First-principles data

free-standing monolayer h-BN with a four-atom hole (one N and its three neighbours) whose 6 rim atoms each carry one H, plus one adsorbed Ca atom | RPBE on r2SCAN+rVV10 geometries (remark: not checked against measurements) | barrier to pass through the sheet from where it lands: 1.55 eV
one Br atom on free-standing monolayer h-BN with a four-atom hole (one B and its three neighbours) | HSE06-D3(BJ) on r2SCAN+rVV10 geometries (remark: r2SCAN+rVV10 missed the one such barrier measured; bonds of the sheet break open; partly strain, at r2SCAN+rVV10's lattice constant) | barrier to pass through the sheet from where it lands: 1.34 eV | energy relative to the free atom (at the transition state for passing through): -0.33 eV | energy relative to ½ Br2 (at the transition state for passing through): 0.82 eV | energy relative to an adatom on the pristine sheet (at the transition state for passing through): 0.10 eV
one Cl atom on free-standing graphene with a divacancy whose 4 rim atoms each carry one H | rev-vdW-DF2 on r2SCAN+rVV10 geometries (remark: r2SCAN+rVV10 missed the one such barrier measured; the atom probably desorbs more easily than it passes; partly strain, at r2SCAN+rVV10's lattice constant) | barrier to pass through the sheet from where it lands: 3.61 eV
one Se atom on free-standing graphene with a divacancy whose 4 rim atoms are replaced by N | rev-vdW-DF2 on r2SCAN+rVV10 geometries (remark: r2SCAN+rVV10 missed the one such barrier measured; the top is no saddle, but the path's highest minimum; only between two bound sites, not for getting free; partly strain, at r2SCAN+rVV10's lattice constant) | barrier to pass through the sheet from where it lands: 0.00 eV
Ga adatom on free-standing 1L 1H-WS$_2$ with one top-face S atom exchanged for O | r2SCAN+rVV10 (remark: not checked against measurements) | barrier to pass through the sheet from where it lands (from above): 5.77 eV | barrier to pass through the sheet from where it lands (from below): 5.38 eV
one Ti atom on a free-standing trigonal-prismatic (1H) MoTe$_2$ monolayer missing one Te atom from its upper face | RPBE on r2SCAN+rVV10 geometries (remark: not checked against measurements; from below, a trap on the path costs more to leave; leaving the opening costs more) | barrier to pass through the sheet from where it lands (from above): 3.67 eV | barrier to pass through the sheet from where it lands (from below): 0.33 eV
one Nb atom on free-standing monolayer 1H-MoS2 with three empty S columns about one ring | HSE06+rVV10 on r2SCAN+rVV10 geometries (remark: not checked against measurements; leaving the opening costs more) | barrier to pass through the sheet from where it lands: 2.33 eV
isolated Mn atom on suspended defect-free single-layer 2H-WSe$_2$, strained 6% biaxially in tension | r2SCAN+rVV10 (remark: not checked against measurements; a trap on the path costs more to leave; assumes that the spin changes freely) | barrier to pass through the sheet from where it lands: 0.49 eV
lone Au atom on a substrate-free pristine 1T-PtSe$_2$ single layer | rev-vdW-DF2 on r2SCAN+rVV10 geometries (remark: not checked against measurements; may not be converged) | barrier to pass through the sheet from where it lands: 1.76 eV
one Sc atom on suspended graphene with a V2 defect whose 4 dangling-bond atoms are exchanged alternately for N and O | RPBE on r2SCAN+rVV10 geometries (remark: not checked against measurements; leaving the opening costs more) | barrier to pass through the sheet from where it lands: 0.73 eV
one Cr atom on free-standing pristine monolayer 1H-WSe2, at 6% biaxial tension | r2SCAN+rVV10 (remark: not checked against measurements; the top is a crossing of two electronic states; a trap on the path costs more to leave) | barrier to pass through the sheet from where it lands: 0.87 eV
one O atom on free-standing monolayer h-BN with a single B vacancy whose 3 rim atoms are replaced by O | rev-vdW-DF2 on r2SCAN+rVV10 geometries (remark: r2SCAN+rVV10 missed the one such barrier measured; bonds of the sheet break open; changing places with one of the sheet's atoms may be far easier; partly strain, at r2SCAN+rVV10's lattice constant) | barrier to pass through the sheet from where it lands: 1.06 eV | energy relative to the free atom (at the transition state for passing through): -1.03 eV | energy relative to ½ O2 (at the transition state for passing through): 2.04 eV | energy relative to an adatom on the pristine sheet (at the transition state for passing through): 0.91 eV
one Na atom on free-standing pristine monolayer 1H-WSe2, at 2% biaxial tension | r2SCAN+rVV10 (remark: not checked against measurements) | barrier to pass through the sheet from where it lands: 5.03 eV
Re adatom on suspended single-layer 1H-MoS$_2$ with a single Nb_Mo substitution | rev-vdW-DF2 on r2SCAN+rVV10 geometries (remark: not checked against measurements; a trap on the path costs more to leave; assumes that the spin changes freely) | barrier to pass through the sheet from where it lands: 1.61 eV
one Y atom on free-standing monolayer 1H-MoTe2 with one Te vacancy in the upper face | r2SCAN+rVV10 (remark: not checked against measurements; from below, a trap on the path costs more to leave; the highest hop lies on one face, not in the crossing) | barrier to pass through the sheet from where it lands (from above): 3.88 eV | barrier to pass through the sheet from where it lands (from below): 0.52 eV
one Zn atom on free-standing monolayer 1T-PtS2 with one S vacancy in the upper face | rev-vdW-DF2 on r2SCAN+rVV10 geometries (remark: not checked against measurements; assumes that the spin changes freely) | barrier to pass through the sheet from where it lands (from above): 1.77 eV | barrier to pass through the sheet from where it lands (from below): 1.52 eV
Ca adatom on a free-standing 1T-SnS$_2$ monolayer with a nearest-neighbour S divacancy across the layer, one vacancy in the top and one in the bottom face | RPBE on r2SCAN+rVV10 geometries (remark: not checked against measurements; may not be converged) | barrier to pass through the sheet from where it lands: 1.73 eV
one Cs atom on substrate-free monolayer 1H-WS$_2$ with a W-centred vacancy complex that includes all six S neighbours, three from each face | r2SCAN+rVV10 (remark: not checked against measurements; the empty opening is metastable; leaving the opening costs more) | barrier to pass through the sheet from where it lands: 1.87 eV
Sr adatom on a free-standing 1T-ZrS$_2$ monolayer with a nearest-neighbour S divacancy across the layer, one vacancy in the top and one in the bottom face | HSE06+rVV10 on r2SCAN+rVV10 geometries (remark: not checked against measurements; the empty opening is metastable; assumes that the spin changes freely) | barrier to pass through the sheet from where it lands: 1.28 eV
isolated Cd atom on defective free-standing ML 1T-SnS$_2$ (one V_S, upper S sublayer) | HSE06+rVV10 on r2SCAN+rVV10 geometries (remark: not checked against measurements; may not be converged; a trap on the path costs more to leave; from below, a trap on the path costs more to leave) | barrier to pass through the sheet from where it lands (from above): 1.15 eV | barrier to pass through the sheet from where it lands (from below): 0.72 eV
single B atom on free-standing monolayer 1H-WSe$_2$ with two Se vacancies, one per face, as close together as possible | RPBE-D3(0) on r2SCAN+rVV10 geometries (remark: r2SCAN+rVV10 missed the one such barrier measured; bonds of the sheet break open; only between two bound sites, not for getting free; leaving the opening costs more; partly strain, at r2SCAN+rVV10's lattice constant) | barrier to pass through the sheet from where it lands: 0.54 eV
isolated Re atom on defective free-standing ML 1T-HfSe$_2$ (one V_Se, upper Se sublayer) | rev-vdW-DF2 on r2SCAN+rVV10 geometries (remark: not checked against measurements) | barrier to pass through the sheet from where it lands (from above): 0.98 eV | barrier to pass through the sheet from where it lands (from below): 1.23 eV
one Mo atom on free-standing monolayer 1H-MoTe2 with one Te vacancy in the upper face | HSE06+rVV10 on r2SCAN+rVV10 geometries (remark: not checked against measurements; assumes that the spin changes freely; leaving the opening costs more) | barrier to pass through the sheet from where it lands (from above): 2.17 eV | barrier to pass through the sheet from where it lands (from below): 2.17 eV
single Pt atom on suspended 1H-MoS$_2$ monolayer with a 21.8° 5-7 tilt grain boundary having S-S bonds | rev-vdW-DF2 on r2SCAN+rVV10 geometries (remark: not checked against measurements; a trap on the path costs more to leave; leaving the opening costs more) | barrier to pass through the sheet from where it lands: 0.96 eV